Calculated properties

At the PBEsol level, Cl substituting for F in MgVF6 (R-3) (1 in 24) (remark: doubtful: the cells may differ in a second way, such as a distortion that only some of them made, so their differences needn't come from the stated change) shows a density of states within about 0.4 eV of the Fermi energy of 0.494 states/eV per atom.

According to r2SCAN+D3(BJ), Bi incorporated on the Se sublattice (Bi<sub>Se</sub>) in Zr<sub>3</sub>Se<sub>2</sub>Te<sub>4</sub> (P-3m1, #164) (substitution level 1/8) has a cell parameter a of 3.913 Å, a c-axis length of 19.65 Å, an average distance from the dopant site to its 3 nearest neighbors of 3.010 Å and a relative change in mean atomic volume of -0.096 %.

At the PET-OMAD-S+D3(BJ) (machine-learned potential) level, a neutral vacancy on the Mo sublattice (V<sub>Mo</sub>) (site 4 of 4) in ordered MoS<sub>0.25</sub>Se<sub>1.5</sub>Te<sub>0.25</sub> (Pm, #6) (24 atoms per supercell, pure elements as reference) (remark: doubtful: the cell, or its vacuum, may be too small for this result) shows a defect formation enthalpy ΔH<sub>f</sub> of 4.89 eV.

According to MS-B86bl, the MgAgSn (110) surface (F-43m, #216) (t<sub>film</sub> = 4.6 Å) has a work function Φ of 4.07 eV.

According to PET-OMat-S (machine-learned potential), the BaAlGeF (101) surface (P4/nmm, #129) (t<sub>film</sub> = 3.9 Å) has a surface energy per unit area of 0.52 J m⁻².

According to MACE-MPA-0 (machine-learned potential), a neutral vacancy on the N sublattice (V<sub>N</sub>) (5-fold site) in ScZr<sub>6</sub>N<sub>8</sub> (Fm-3m, #225) (30 atoms per supercell, pure elements as reference) has a defect formation enthalpy ΔH<sub>f</sub> of 3.45 eV.

According to r2SCAN, Ir4ZnSn7 (Immm) (close pair) has a density of states within about 0.4 eV of the Fermi energy of 0.493 states/eV per atom.

According to r2SCAN, the fcc NpH<sub>2</sub> (111) surface (t<sub>film</sub> = 8.9 Å) (remark: not the ground state) has a work function Φ of 2.47 eV.

According to r2SCAN, the BaPtAuBiSb (010) surface (P2<sub>1</sub>/m, #11) (t<sub>film</sub> = 9.6 Å) has a work function Φ of 3.71 eV.

According to PBEsol, ordered Zn<sub>0.25</sub>Hg<sub>0.75</sub>S<sub>0.5</sub>Te<sub>0.25</sub>Se<sub>0.25</sub> (Imm2, #44) has a formation enthalpy of -0.28 eV per atom.

According to r2SCAN, a neutral Ga vacancy (site 1 of 3) in Y4ZnGa3 (Pmm2) (32-atom cell, from the pure elements) has a defect formation enthalpy ΔH<sub>f</sub> of 2.47 eV.

At the HSEsol+SOC level, a (100)-cut slab of ordered Hf<sub>0.8</sub>Ti<sub>0.2</sub>C (parent-cubic {310} orientation, thickness of about 7 Å, with replacement of the outermost carbon by boron) shows a calculated E<sub>gap</sub> of 0.00 eV.